Na$_{2}$Ti$_{6}$O$_{13}$ (sodium titanium oxide) [C2/m], neutral titanium antisite on the sodium site, 42-atom cell, μ$_{i}$ = μ$_{i}$(pure element)
functional: HSE06
remark: doubtful: it includes the strain energy of another functional's geometry
ΔE$_{f}$: 1.35 eV

intermetallic ZrInSn [Cmcm], neutral zirconium-site vacancy, 36-atom cell, μ$_{i}$ = μ$_{i}$(pure element)
functional: HSE06
remark: doubtful: it includes the strain energy of another functional's geometry
ΔE$_{f}$: 2.12 eV

HfCu4Al [F-43m], neutral Hf-on-Cu antisite, 48-atom cell, from the pure elements
functional: PET-OMAD-S (machine-learned potential)
ΔE$_{f}$: 1.39 eV

CdHgZn$_{2}$Se$_{4}$ (cadmium mercury zinc selenide) [P$\bar{4}$2m], neutral mercury-site vacancy, 32-atom cell, μ$_{i}$ = μ$_{i}$(pure element)
functional: PET-OMAD-S (machine-learned potential)
ΔE$_{f}$: 2.18 eV

Mg2YAu [F-43m], neutral Mg-on-Y antisite, 32-atom cell, from the pure elements
functional: MS1
remark: doubtful: it includes the strain energy of another functional's geometry
ΔE$_{f}$: 1.04 eV

Hf3C2Sb [P63/mmc], neutral C interstitial, 36-atom cell, from the pure elements
functional: r2SCAN+SOC
remark: doubtful: it includes the strain energy of another functional's geometry
ΔE$_{f}$: 1.95 eV

ZrTi$_{3}$NbN$_{5}$ (zirconium titanium niobium nitride) [R3m], neutral niobium-site vacancy, 40-atom cell, μ$_{i}$ = μ$_{i}$(pure element)
functional: r2SCAN
ΔE$_{f}$: 1.08 eV

intermetallic Ni$_{2}$CuAl$_{2}$ [R3m], neutral aluminum-site vacancy (next to 6 Al, 3 Cu and 3 Ni), 35-atom cell, μ$_{i}$ = μ$_{i}$(pure element)
functional: PBEsol
ΔE$_{f}$: 1.41 eV